Computed values

Within r²SCAN+rVV10, the (121) surface of LiSrAgSiS4 (I-4) is found to have an E_surf of 0.7 J m-2.
The (001) face of Ag3Au2 intermetallic (#139) was studied in r²SCAN+rVV10, where its E_surf equals 1.3 J m-2.
Within DFT (r2SCAN), the (310) face of CaIn4Sn4 intermetallic (#139) is found to have an E_surf of 0.3 J m-2.
The (01-14) surface of NaTiWCo2As3 (P3m1) (no spin) was studied in DFT (r2SCAN) (remark: may be polar), where its E_surf equals 1.4 J m-2.
Within DFT (r2SCAN), the (0001) face of lithium zirconium selenide (LiZrSe2) (#194) (remark: may be polar) is found to have an E_surf of 0.8 J m-2.
Within DFT (r2SCAN), the (01-15) surface of CaYHf2N4 (R-3m) is found to have an E_surf of 1.6 J m-2.
The (100) face of magnesium copper tin germanide (Mg2Cu2SnGe) (#115) was studied in r²SCAN+rVV10, where its E_surf equals 1.2 J m-2.
The (111) face of gadolinium yttrium oxide (Gd3Y13O24) (#1) was studied in DFT (r2SCAN), where its E_surf equals 1.1 J m-2.